Formula & Space group & Case & Functional & Result & experiment \\
\hline
Br$_6$In$_2$Zr & R$\bar{3}$ & - & r2SCAN+rVV10 with independent particles and HSE06's gap, at 589 nm & Δn at 589 nm (for hν < direct E$_g$) 0.155; refractive index at 589 nm (for photon energies below the direct gap) 2.41 & - \\
YCH & C2/m & - & r²SCAN & α²F-weighted log-average phonon energy from r2SCAN 31.2 meV; intrinsic London penetration depth calculated with r²SCAN 69 nm; intrinsic coherence length ξ$_0$ from r²SCAN 311 nm; r2SCAN superconducting gap anisotropy on the Fermi surface 60 %; electron–phonon coupling constant times mean square phonon energy in r2SCAN 1660 meV²; defect-free depairing current density j$_{dp}$ 7 MA/cm² & - \\
BaF$_6$Hg$_2$ & I4/mmm & - & r²SCAN & ρ$_{calc}$ 7.57 g/cm³; decomposition energy (negative if stable) 41 meV per atom; cohesive energy (E$_{coh}$) 3.34 eV per atom & - \\
AlF$_6$Na$_3$ & Fm$\bar{3}$m & - & HSE06, on the structure from r2SCAN+rVV10, of the electrons alone, at long wavelengths & refractive index n (HSE06) 1.338; HSE06-calculated refractive-index anisotropy Δn 0.000 & AlF6Na3 (cryolite): refractive index = 1.338 (at 589 nm, weakly birefringent); AlF6Na3 (cryolite, P21/c): size of the birefringence = 0.001 (single crystal, at 589 nm) \\
LiTaN2 & I41/amd & - & r2SCAN+rVV10 & net magnetic moment μ 0.0 μ_B/atom & - \\
Ca$_2$Pd$_2$Si & Fdd2 & - & r2SCAN, from the Fermi surface & average plasma frequency ω$_p$ 1.99 eV & - \\
LiAlF4 & P3121 & - & r2SCAN+rVV10 & calculated min. direct gap 8.17 eV & - \\
Ta2WFe & Fm-3m & - & r²SCAN & ρ$_{calc}$ 15.96 g/cm³; cohesive energy (E$_{coh}$) 7.15 eV per atom; density of states at the Fermi energy 0.577 per eV per atom & - \\
chalcopyrite BCuTe$_2$ & - & temperature: 300 & Boltzmann equation in PET-OMAD (on a structure that the potential relaxed and DFT didn't) & average lattice thermal conductivity at 300 K from the Boltzmann transport equation with a machine-learned potential 11.60 W/(m K); largest principal value of the lattice thermal conductivity tensor at 300 K (machine learning interatomic potential, phonon BTE) 11.80 W/(m K); lattice thermal conductivity along the least conductive direction at 300 K (BTE, machine-learned potential) 11.2 W/(m K); κ$_L$,max/κ$_L$,min at 300 K (MLIP, BTE) 1.05; directionally averaged lattice thermal conductivity κ$_L$ of the isotopically pure crystal at 300 K from the phonon BTE with an ML potential 12.20 W/(m K); mean ratio of phonon linewidth to phonon frequency at 300 K from the Boltzmann equation with MLIP force constants 0.6 % & - \\
Cu2InCrS4 & Pm & - & r²SCAN & calculated energy gap 0.6 eV & - \\
Ba$_6$Ge & P$\bar{3}$1m & - & r²SCAN & net magnetic moment μ 0.3 μ_B/atom & - \\
Li2PtTe & P63/mmc & - & r2SCAN+rVV10 & net magnetic moment μ 0.0 μ_B/atom & - \\